DFT results

## PbCr2GeI2, atomically thin sheet, +1.5% equibiaxial in-plane strain
PBEsol results
remark: doubtful
electron work function: 4.58 eV

## NbWS4 (niobium tungsten sulfide), atomically thin sheet
PBE results
electron work function: 5.89 eV

## cadmium oxide, atomically thin sheet, -1.2% equibiaxial in-plane strain
LDA results
electron work function: 4.29 eV

## Re2TaS5Se, atomically thin sheet, uniaxial ΔL/L_0 = -1.2% along the in-plane direction orthogonal to a shortest lattice vector
PBE results
remark: doubtful
electron work function: 4.50 eV

## TaNbMo2Se8 (tantalum niobium molybdenum selenide), atomically thin sheet, uniaxial ΔL/L_0 = -0.75% along the in-plane direction orthogonal to a shortest lattice vector
LDA results
electron work function: 5.72 eV

## HfMoSe4 (hafnium molybdenum selenide), atomically thin sheet
r2SCAN results
electron work function: 5.86 eV

## TiHfS2Se2, atomically thin sheet, +0.5% equibiaxial in-plane strain
PBE results
electron work function: 5.51 eV

## FeBr2, sheet
RPBE results
electron work function: 5.19 eV

## HfPbTe2Se2, sheet, on the lattice of HfSnTe2Se2
PBEsol results
remark: doubtful
electron work function: 5.27 eV

## PdNb2S6 (palladium niobium sulfide), atomically thin sheet
rev-vdW-DF2 results
electron work function: 5.82 eV

## MoPtS4 (molybdenum platinum sulfide), atomically thin sheet
PBE results
electron work function: 5.15 eV

## SnPbGeS4, atomically thin sheet
PBEsol results
remark: doubtful
electron work function: 6.16 eV

## GeBiSbSe4, sheet
PBEsol results
remark: doubtful
electron work function: 5.59 eV

## VSe2, sheet, on the lattice of SnSe2
PBE results
electron work function: 5.67 eV

## Re2S3Se, sheet
PBEsol results
remark: doubtful: the cells may differ in a second way, such as a distortion that only some of them made, so their differences needn't come from the stated change
electron work function: 4.45 eV

## SnSb2Se2Te2, atomically thin sheet, +3.2% uniaxial strain along the shortest lattice vector, other dimensions fixed
LDA results
remark: doubtful
electron work function: 4.92 eV

## SnSeTe, atomically thin sheet, with the lattice vectors of MoSeTe
HSE06 results
remark: doubtful: this k-mesh is coarse for a metal
electron work function: 5.66 eV

## HfSnSe4 (hafnium tin selenide), atomically thin sheet
r2SCAN results
electron work function: 6.09 eV

## NbMoTe4 (niobium molybdenum telluride), atomically thin sheet, +2% equibiaxial in-plane strain
LDA results
electron work function: 5.33 eV

## vanadium disulfide, atomically thin sheet
PBE results
electron work function: 5.90 eV

## Ti2W2STe7, atomically thin sheet
rev-vdW-DF2 results
electron work function: 5.04 eV

## ZrHfSe2Te2, atomically thin sheet
LDA results
remark: doubtful
electron work function: 5.05 eV

## SnTiS2Se2, atomically thin sheet
PBEsol results
remark: doubtful
electron work function: 5.91 eV

## niobium ditelluride, atomically thin sheet
PBE results
electron work function: 5.02 eV